{"formula": "wurtzite gallium nitride", "sg": "P63mc", "case": "interstitial Ru atom (Ru_{i}), most favourable atomic arrangement for each defect charge", "xc": "DD-r²SCAN", "remark": "the spin is unsure; a doubtful electronic state; not checked against measurements", "transition level (2+/0) above E_v [eV]": 2.85, "pressure dependence of the (+2/0) level above E_V, d(E_T − E_V)/dP [meV/GPa]": 24, "shift per unit pressure of the (+2/0) trap depth measured from the conduction band edge, E_C − E_T [meV/GPa]": 14}
{"formula": "α-quartz silica", "case": "N on the O site (NO), most favourable atomic arrangement for each defect charge", "xc": "r2SCAN", "remark": "not checked against measurements", "donor level (1+/0) above E_v [eV]": 0.53, "pressure dependence of the (+1/0) level above E_V, d(E_T − E_V)/dP [meV/GPa]": -3, "shift per unit pressure of the (+1/0) trap depth measured from the conduction band edge, E_C − E_T [meV/GPa]": 96}
{"formula": "diamond (carbon)", "case": "monovacancy (VC), total magnetic moment 1 μB for q = +1 and 0 μB for q = 0", "xc": "HSE06", "remark": "the spin is unsure; may be a broken-symmetry spin state", "donor level (1+/0) above E_v [eV]": 0.77, "donor level (1+/0) below E_c [eV]": 4.53}
{"formula": "diamond cubic silicon", "sg": "Fd-3m", "case": "Ni substitutional (NiSi), total magnetic moment 1 μB for q = +1 and 0 μB for q = 0", "xc": "r2SCAN", "remark": "the spin is unsure; this method missed its lab check", "donor level (1+/0) above E_v [eV]": 0.08, "donor level (1+/0) below E_c [eV]": 0.69, "lab value": "Si (Fd-3m): defect level above the valence band 0.16 eV (single crystal, for Ni, donor (0/+), activation enthalpy, p-type, DLTS Arrhenius plot), defect level above the valence band 0.17 eV (single crystal, for Ni, donor, substitutional, DLTS)"}
{"formula": "CuAu-ordered GaAlAs2", "case": "Ta on the Ga site (TaGa), chemically ordered alloy", "xc": "HSE06", "remark": "spin-orbit coupling matters here, and is left out; less sure for a partly filled d or f shell", "donor level (1+/0) above E_v [eV]": 0.83, "donor level (1+/0) below E_c [eV]": 1.02}
{"formula": "Ti adatom defect in free-standing monolayer WSe2 (2H phase)", "xc": "dielectric-dependent range-separated hybrid r²SCAN", "remark": "such values missed their lab check", "double donor level (2+/1+) above E_v [eV]": 0.24, "double donor level (2+/1+) below E_c [eV]": 2.34, "ε(+2/+1) vs. vacuum [eV]": -5.53}
{"formula": "3C-silicon carbide", "sg": "F-43m", "case": "interstitial Ta atom (Ta_{i})", "xc": "DD-RSH-CAM", "remark": "a lower state may be missing; spin-orbit coupling matters here, and is left out; less sure for a partly filled d or f shell; this method missed its lab check", "triple donor level (3+/2+) above E_v [eV]": 1.17, "triple donor level (3+/2+) below E_c [eV]": 1.27, "double donor level (2+/1+) above E_v [eV]": 1.70, "double donor level (2+/1+) below E_c [eV]": 0.74, "donor level (1+/0) above E_v [eV]": 2.10, "donor level (1+/0) below E_c [eV]": 0.34}
{"formula": "2H-molybdenum diselenide", "sg": "P63/mmc", "case": "interstitial N atom (N_{i})", "xc": "G0W0@r²SCAN + r²SCAN+rVV10 relaxation energies", "remark": "a lower state may be missing; not converged with the cell's size; not checked against measurements", "acceptor level (0/1-) above E_v [eV]": 0.68}